Calculated properties

We ran r²SCAN on OsP4 (C2221) and found that its volume is 15.6 Å³ per atom.

We ran PET-OMAD-S (machine-learned potential) on Pb4GeS3Se2 (I4mm) and found that its softest optical mode frequency at q = 0 (negative if unstable) is -98.63 cm⁻¹.

When CrFeCoSi (F-43m) is calculated with MS2 (remark: doubtful), the D(E) averaged from about 0.2 eV below to about 0.2 eV above EF is 0.494 states/eV per atom, the mean Fermi speed is 2.551 10⁵ m/s, the spin polarization P close to the Fermi level is 70.63 % and the maximum local spin moment is 2.510 Bohr magnetons.

We ran GGA-PBEsol on ordered Mg0.5Cd1.5PbO4 (R-3m) (remark: without LO-TO splitting) and found that its ω_max(Γ) is 565 cm⁻¹.

We ran MACE-MPA-0 (machine-learned potential) on In4Al2N3P3 (C222) and found that its VRH shear modulus G is 33.29 GPa, its Hill-averaged Young's modulus is 89.66 GPa, its Poisson's ratio from the Hill-averaged bulk and shear moduli is 0.347, its hardness (Vickers, empirical estimate) is 5.026 GPa, its polycrystalline longitudinal sound velocity is 5.377 km/s and its speed of sound (shear waves, polycrystal) is 2.604 km/s.

When CoFI (P21/m) is calculated with rVV10, the softest optical mode frequency at q = 0 (negative if unstable) is 64.60 cm⁻¹.

We ran GGA-PBEsol on Ca3Hf2ZrN6 (C2/m) (remark: doubtful) and found that its CBM effective mass is 0.24 m₀.

We ran r²SCAN on ordered Hf0.5Zr0.5In0.5Ga0.5 (P4mm) and found that its D(E) averaged from about 0.2 eV below to about 0.2 eV above EF is 0.606 states/eV per atom, its mean Fermi speed is 4.560 10⁵ m/s, its Drude ħω_p (rms average over x, y and z) is 4.750 eV, its unscreened plasma energy in the basal plane is 5.426 eV, its c-axis Drude plasma frequency is 2.970 eV and its directionally averaged resistivity–mean free path product is 13.23 10⁻¹⁶ Ω m².

When K2SrCdBiSb (I212121) (with the lattice vectors of K2CaCdBiSb) is calculated with GGA-PBEsol, the softest optical mode frequency at q = 0 (negative if unstable) is 44.17 cm⁻¹.

When ZrTi2TaN4 (P2/m) is calculated with r²SCAN, the formation energy per atom is -1.69 eV atom⁻¹.

When Ga2NSb (Pmc21) (at 8 GPa) is calculated with r²SCAN, the volume is 17.4 Å³ per atom.

When Mg4CdZnO6 (P-3m1) is calculated with r²SCAN, the unit cell dimension a is 3.033 Å, the lattice parameter c is 15.03 Å, the crystal density is 5.148 g/cm³, the mean NN distance is 2.128 Å, the minimum distance from Cd to its nearest neighbors is 2.325 Å and the maximum first-shell Cd–neighbour separation r_max is 2.325 Å.